{"compound": "silicon (001) with a three-layer germanium overlayer and a clean (2×1) surface", "system": "reaction BH3(g) → BH2* + H* (dissociative adsorption) at the two atoms of one dimer (bare Ge and bare Ge), A = 2.36 nm² per surface cell", "method": "RPBE//r2SCAN+rVV10", "remark": "r2SCAN+rVV10 missed its lab check on barriers", "activation barrier (from the adsorbed state) [eV]": 0.20, "transition-state energy (relative to the separated reactants) [eV]": -0.64, "reverse barrier [eV]": 0.14}
{"compound": "bare GaN (112̄0) surface", "system": "reaction GeH4(g) → GeH3* + H* (dissociative adsorption; GeH3 goes to the Ga atom and H to the N atom) at two bonded surface atoms (bare Ga and bare N), in-plane supercell area of 1.14 nm²", "method": "rev-vdW-DF2//r2SCAN+rVV10", "remark": "r2SCAN+rVV10 missed its lab check on barriers", "activation barrier (from the adsorbed state) [eV]": 0.64, "transition-state energy (relative to the separated reactants) [eV]": 0.21, "reverse barrier [eV]": 1.77, "overall barrier (largest rise from any state to a later one) [eV]": 0.69}
{"compound": "a-Y₂Si₂O₇", "system": "reaction Si-O + H2O → Si-OH + H-O of one molecule with one Si-O bond, at a 1.64 Å scissile bond chosen as representative, where the attacked silicon has 4 O ligands and the leaving oxygen binds 1 Si and 2 Y at 97° and 124° to the bond", "method": "r2SCAN on r2SCAN+rVV10 geometries", "remark": "barely checked against measurements; a learned potential made the glass; other bonds change too; probably about 0.2 eV too low, to judge by coupled cluster on molecules; the search is unsure in glasses with a metal; the highest of 2 saddles; includes the molecule's move from another atom, where it may react more easily; a higher saddle may lie on the way", "activation barrier (from the molecule's lowest state beside the bond) [eV]": 1.49}
{"compound": "amorphous HfO2 with 6.7 OH per nm²", "system": "reaction Hf(NEtMe)4 → HfC12H32N4(H)* (in which the surface's O-H bond parts, with what it took from the surface in brackets; Hf(NEtMe)4 = tetrakis(ethylmethylamido)hafnium) at a full inhibitor layer of acetic acid (bound by AcOH + OH* → C2H3O2* + H2O; 6.7 per nm²), less one molecule per cell,, 1.19 nm² cell", "method": "r2SCAN+rVV10", "remark": "not checked against measurements; crowded by its periodic images; one patch of a glass that a learned potential made", "activation barrier (from the adsorbed state) [eV]": 0.79}
{"compound": "SiOCH model surface of methylated a-SiO₂ (2.8 Si-CH₃/nm², 1.4 OH/nm²)", "system": "reaction OH* + aniline → NHPh* + H2O, A = 1.45 nm² per cell", "method": "HSE06-D3(BJ)//r2SCAN+rVV10", "remark": "r2SCAN+rVV10 missed its lab check on barriers; one patch of a glass that a learned potential made; the slab may have a lower form", "activation barrier (from the adsorbed state) [eV]": 1.82, "transition-state energy (relative to the separated reactants) [eV]": 0.77}
{"compound": "bare Si(001)-2×1 surface with one P atom buried just below the reaction site", "system": "reaction SiH4(g) → SiH3* + H* (dissociative adsorption) at the two atoms of one dimer (bare Si and bare Si), A = 2.36 nm² per surface cell", "method": "r2SCAN+rVV10", "remark": "this method missed its lab check on barriers", "activation barrier (from the adsorbed state) [eV]": 0.24, "transition-state energy (relative to the separated reactants) [eV]": -0.13, "reverse barrier [eV]": 2.21, "overall barrier (largest rise from any state to a later one) [eV]": 0.24}
{"compound": "TiN(111):NH (one NH in each N site of the next layer to grow)", "system": "reaction N-H* + MoO2Cl2 → N-MoO2Cl* + HCl, A = 0.93 nm² per cell", "method": "RPBE//r2SCAN+rVV10", "remark": "r2SCAN+rVV10 missed its lab check on barriers; crowded by its periodic images; the adsorbed molecule is an ion", "activation barrier (from the adsorbed state) [eV]": 1.86}
{"compound": "β-Si₃N₄(0001) with 6.0 × 10¹⁴ cm⁻² OH and 6.0 × 10¹⁴ cm⁻² NH", "system": "reaction C4H12NSi* + H2 → C4H13NSi + H* at a full inhibitor layer of bis(dimethylamino)dimethylsilane (bound by SiMe2(NMe2)2 + H* → SiC4H12N* + C2H7N; 2.0 per nm²), A = 1.50 nm² per cell", "method": "ωB97M-V//r2SCAN+rVV10", "remark": "r2SCAN+rVV10 missed its lab check on layers' densities and losses; the slab has a lower form", "activation barrier (from the adsorbed state) [eV]": 2.70, "transition-state energy (relative to the separated reactants) [eV]": 2.66, "reaction energy (from the separated reactants to the adsorbed products) [eV]": 1.16, "reaction energy (from the separated reactants to the separated products) [eV]": 1.79, "desorption energy of the gaseous product [eV]": 0.63}
{"compound": "Si(111) capped by a monolayer of H, one on each topmost Si", "system": "etch step (*Si)3SiH + H2O(g) + H2O(g) → (*Si)3Si(OH) + H2(g) + H2O(g) (H2O replacing H, with a second H2O as the proton's relay), surface area of 1.15 nm² per cell", "method": "rev-vdW-DF2//r2SCAN+rVV10", "remark": "r2SCAN+rVV10 missed its lab check on barriers", "activation barrier (from the adsorbed state) [eV]": 1.12, "transition-state energy (relative to the separated reactants) [eV]": 0.68, "reverse barrier (from the adsorbed products) [eV]": 1.58, "overall barrier (largest rise from any state to a later one, desorption included) [eV]": 1.12}
{"compound": "amorphous InGaZnO4 with 6.9 OH per nm²", "system": "etch step HCl(g) → Cl (held as an anion, near the surface but with no covalent bond to it) + H (on 1 O) (HCl splitting its H-Cl bond, starting over Ga and O), 1.16 nm² cell", "method": "r2SCAN+rVV10", "remark": "not checked against measurements; a lower path may exist; no saddle was found; one patch of a glass that a learned potential made; the surface is metastable, as it has a lower form", "activation barrier (from the start of the path) [eV]": 0.00}
{"compound": "AlN(0001) (top-layer Al sites: 75% Al-OH, 25% Al-H₂O)", "system": "etch step *Al + *OH + HF(g) + H2O(g) → *Al-F + H2O(g) + H2O(g) (HF turning OH into H2O, with H2O as the proton's relay), simulation cell of 1.00 nm²", "method": "rev-vdW-DF2//r2SCAN+rVV10", "remark": "not checked against measurements; a lower path may exist; other bonds change too; the polar slab has an unscreened field; the surface is metastable, as it has a lower form", "activation barrier (from an intermediate) [eV]": 0.74, "transition-state energy (relative to the separated reactants) [eV]": -0.68, "reverse barrier (from the adsorbed products) [eV]": 0.89, "overall barrier (largest rise from any state to a later one, desorption included) [eV]": 1.18}
{"compound": "amorphous Al₂O₃ surface with an OH density of 7.2 nm⁻²", "system": "reaction C5H15N2Si* + H* → CH4 + C4H12N2Si* at a full inhibitor layer of tris(dimethylamino)(methyl)silane (bound by SiMe(NMe2)3 + H* → SiC5H15N2* + C2H7N; 1.8 per nm²), A = 1.11 nm² per cell", "method": "optB88-vdW//r2SCAN+rVV10", "remark": "r2SCAN+rVV10 missed its lab check on layers' densities and losses; one patch of a glass that a learned potential made; the slab has a lower form", "activation barrier [eV]": 1.61, "reaction energy (to the adsorbed products) [eV]": -0.36, "reaction energy (to the separated products) [eV]": -0.06, "desorption energy of the gaseous product [eV]": 0.31}
{"compound": "Cu (111), bare", "system": "reaction Si2Cl6 → Si(SiCl3)Cl2* + Cl*, A = 0.88 nm² per cell", "method": "rev-vdW-DF2//r2SCAN+rVV10", "remark": "r2SCAN+rVV10 missed its lab check on barriers; a lower, reacted state exists", "activation barrier (from the adsorbed state) [eV]": 0.75}
{"compound": "4H-SiC(0001) with a monolayer of H (one on each outermost Si atom)", "system": "etch step (*C)3SiH + HCl(g) → (*C)3SiCl + H2(g) (HCl replacing H), simulation cell of 0.98 nm²", "method": "HSE06-D3(BJ)//r2SCAN+rVV10", "remark": "r2SCAN+rVV10 missed its lab check on barriers; on the hexagonally stacked one of this polytype's two terraces", "activation barrier (from the adsorbed state) [eV]": 1.73, "transition-state energy (relative to the separated reactants) [eV]": 1.56, "reverse barrier (from the adsorbed products) [eV]": 2.57, "overall barrier (largest rise from any state to a later one, desorption included) [eV]": 1.73}
{"compound": "fluorinated monoclinic ZrO₂(1̄11) surface at a F coverage of 18.0 nm⁻²", "system": "ligand transfer F* + TiCl4 → Cl* + TiFCl3, which hands Cl to a top Zr atom (originally bonded to 5 F and 3 O), surface area of 1.33 nm² per cell", "method": "HSE06-D3(BJ)//r2SCAN+rVV10", "remark": "r2SCAN+rVV10 missed its lab check on barriers; a higher saddle may lie on the way; a lower path may exist; the starting site has a lower form; the surface is metastable, as it has a lower form", "activation barrier (from the adsorbed state) [eV]": 0.86, "transition-state energy (relative to the separated reactants) [eV]": -0.27, "reverse barrier (from the adsorbed products) [eV]": 0.38}
{"compound": "a-MoO₃ with 4.1 OH/nm² (Mo native oxide model)", "system": "reaction O-H* + MoOCl4 → O-MoCl4(OH)*, A = 1.46 nm² per cell", "method": "rev-vdW-DF2//r2SCAN+rVV10", "remark": "r2SCAN+rVV10 missed its lab check on barriers; from a constrained structure, not a true saddle; one patch of a glass that a learned potential made", "activation barrier (from the adsorbed state) [eV]": 1.15, "transition-state energy (relative to the separated reactants) [eV]": 0.37}